1. MgCd2PAs(11-20) (P3m1), t_film = 4.2 Å: PET-OMat-S (machine-learned potential) surface energy 0.4 J/m2
2. NaCl-type rubidium bromide(110), t_film = 19.4 Å: r2SCAN (remark: doubtful: it includes the strain energy of another functional's geometry) surface energy 0.2 J/m2
3. KSb2 (C2/m), (010) surface, 8.4 Å film: PET-OMat-S (machine-learned potential) surface energy 0.3 J/m2
4. magnesium metasilicate(100) (C2/m), t_film = 6.2 Å: rigid-ion Morse (force field) surface energy 0.9 J/m2
5. ordered Ge0.5Si0.5O2(010) (Cmmm), t_film = 6.1 Å: MACE-MPA-0+D3(BJ) (machine-learned potential) surface energy 1.2 J/m2
6. L10 PdPt(101) (P4/mmm), t_film = 6.7 Å: EAM (force field) surface energy 1.9 J/m2
7. ordered NbAs0.5P0.5(100) (Pmm2), t_film = 8.4 Å: PET-OMAD-S (machine-learned potential) surface energy 2.4 J/m2
8. InScN2 (Cm), (010) surface, 7.1 Å film: MACE-MPA-0 (machine-learned potential) surface energy 1.3 J/m2
9. w-boron nitride(10-10), t_film = 6.6 Å: PBE surface energy -0.6 J/m2
10. TiNbRu2(110) (Fm-3m), t_film = 6.6 Å: PBEsol surface energy 2.5 J/m2
11. MnCo(110) (Pm-3m), t_film = 4.0 Å: PBEsol surface energy 2.8 J/m2
12. tetragonal zirconia(100), t_film = 3.6 Å: r2SCAN+rVV10 (remark: doubtful: it includes the strain energy of another functional's geometry) surface energy 1.2 J/m2; vs experimental value: ZrO2 (tetragonal, P42/nmc): mean surface energy = 0.9 J/m² (nanostructure, surface enthalpy, nanocrystalline samples, area from XRD crystallite size, oxide melt solution calorimetry)
13. Nb5Sb4(001) (I4/m), t_film = 7.1 Å: PBEsol (remark: doubtful: it includes the strain energy of another functional's geometry) surface energy 1.9 J/m2
14. cuprostibite (dicopper antimonide), (001) surface plane, t_film = 6.2 Å: PET-OMAD-S (machine-learned potential) surface energy 0.5 J/m2
15. TaW2(10-10) (P-3m1), t_film = 15.8 Å: revPBE (remark: doubtful: it includes the strain energy of another functional's geometry) surface energy 3.3 J/m2
16. TiBi2AlO6 (R-3), (11-20) surface, 5.5 Å film: PBE (remark: doubtful: it includes the strain energy of another functional's geometry) surface energy 0.4 J/m2
17. magnesium orthostannate(100) (Pbam), t_film = 10.4 Å: rigid-ion Morse (force field) surface energy 1.7 J/m2
18. Na4ZrCO6(100) (C2), t_film = 9.3 Å: PET-MAD-S 1.6 (machine-learned potential) surface energy 0.6 J/m2
19. CaBi2 (Cmcm), (001) surface, 6.8 Å film: PET-MAD-S 1.6 (machine-learned potential) surface energy 0.6 J/m2
20. YGa2 (P6/mmm), (11-20) surface, 4.2 Å film: PET-OMAD-S (machine-learned potential) surface energy 1.2 J/m2
21. ordered Cd0.5Zn0.5Te(11-20) (R3m), t_film = 8.9 Å: SevenNet-l3i5+D3(BJ) (machine-learned potential) surface energy 0.3 J/m2
22. InSn(10-10) (P63/mmc), t_film = 12.0 Å: MACE-MPA-0 (machine-learned potential) surface energy 0.3 J/m2
23. CoNiGeSi (Pmn21), (010) surface, 5.3 Å film: PBEsol surface energy 2.3 J/m2
24. NiCu(110) (C2/m), t_film = 7.1 Å: PBEsol surface energy 2.5 J/m2